RPBE//rev-vdW-DF2 run on AlH2 adsorbate on the Al/Ru-terminated RuAl(110) facet (remark: the same calculation in rev-vdW-DF2 missed its lab check) finished: formation energy with respect to solid Al and gas-phase H2 = -1.49 eV
HSE06 (relaxed in HSE06) run on O_i defect in amorphous In-Ga-Zn oxide, cation ratio In:Ga:Zn = 1:2:1, at a site where it rests at charge 0 as a peroxide ion, with O bonded to Ga at 1.91 Å, Zn at 1.94 Å, and O bonded to Ga at 1.87 Å, Fermi level at the conduction band minimum, against ½O2 (remark: a learned potential made the glass; not checked against measurements, and a related check on crystals missed; one site in one model; includes a lasting rearrangement of the glass) finished: charged-state formation energy (q = -2) = -1.49 eV
r²SCAN run on interstitial H in the Al2O3/Si(001) interface region, 0.8 Å into the Si from interface 1, the upper (001) face of Si against Al2O3, bonded to 1 O at charge +1, bonded to 1 Si at charge -1, Fermi level at the VBM of Si, against H2 molecules (remark: one site in one model; not checked against measurements) finished: ΔHf (q = 0) = 1.36 eV
r²SCAN+rVV10 run on O vacancy near the interface of amorphous HfO2 on one-layer WS2, in a-HfO2, 1.6 Å from interface 2, site bonded to 3 Hf, EF at the monolayer WS2 VBM, referenced to molecular O2 (remark: one site in one model; the defect moves or rebonds away from this site; not converged with the cell's size; a lower structure may be missing; not checked against measurements) finished: ΔHf (q = +2) = 0.45 eV
r²SCAN+rVV10//rev-vdW-DF2 run on H/IrAl(110) (Al/Ir termination, Ir precoverage 15.6 nm⁻²), cell cross-section 1.02 nm^2 (remark: the same calculation in rev-vdW-DF2 missed its lab check on clean surfaces) finished: formation energy w.r.t. H2 gas = -0.78 eV, adsorption energy relative to that on the clean surface (positive = destabilized) = -0.05 eV
r²SCAN+rVV10//rev-vdW-DF2 run on SiHI2 adsorbed on the I-precovered (5.6 nm⁻²), Si-terminated (112) surface of tetragonal WSi2, cell cross-section 1.24 nm^2 (remark: the same calculation in rev-vdW-DF2 missed its lab check on clean surfaces; the surface itself rearranges; the layer rearranges into a higher form than its reference, and a lower one may exist; the layer has a lower arrangement that the search missed; may include a further rebuilding of the surface) finished: energy of formation from HI(g), SiH4(g) and H2(g) = -1.41 eV
r²SCAN run on Si vacancy near the interface of SiO2 on Si(001) under 1.5% biaxial tension, 2.1 Å past interface 1 into silicon, position bonded to 4 Si, electron chemical potential at the Si VBM, atomic chemical potential from Si (remark: one site in one model; the defect moves or rebonds away from this site; includes a wider rearrangement of the stack; its rebonding leaves an atom further out short of a bond; not checked against measurements) finished: ΔHf (q = -1) = 2.42 eV
optB88-vdW//rev-vdW-DF2 run on OH coadsorbed with EtCp on Mo(110) (EtCp preadsorbed at 2.3 nm⁻²), cell cross-section 1.75 nm^2 (remark: the same calculation in rev-vdW-DF2 missed its lab check on clean surfaces) finished: formation energy relative to H2O(g) and H2(g) = -1.24 eV
HSE06 run on V_Si near the Si3N4/Si(001) interface, 3.8 Å past interface 1 into silicon, position bonded to 4 Si, electron chemical potential at the Si VBM, atomic chemical potential from Si (remark: one site in one model; not checked against measurements) finished: ΔHf (q = +1) = 2.94 eV
rev-vdW-DF2 run on atomic P adsorbed on Al/Cu-terminated η2-CuAl(001) (axes b < c < a) (remark: this method missed its lab check) finished: formation energy relative to PH3(g) and H2(g) = -1.37 eV
RPBE//rev-vdW-DF2 run on CH2OH(ads) on CO-precovered Ru(0001) with a CO areal density of 9.8 × 10^14 cm⁻², cell cross-section 1.02 nm^2 (remark: the same calculation in rev-vdW-DF2 missed its lab check on clean surfaces) finished: energy of formation from CH4(g), H2O(g) and H2(g) = 2.19 eV, adsorption energy relative to that on the clean surface (positive = destabilized) = 0.49 eV
r²SCAN+rVV10//rev-vdW-DF2 run on AlH(CH3) adsorbed on Al-terminated θ-CuAl2(001) precovered with 2.2 Me-amd per nm², 1.83 nm² cell, Me-amd: N,N'-dimethylacetamidinate (remark: the same calculation in rev-vdW-DF2 missed its lab check on clean surfaces; the layer has a lower arrangement that the search missed) finished: formation energy with respect to solid Al and gas-phase CH4 = -0.10 eV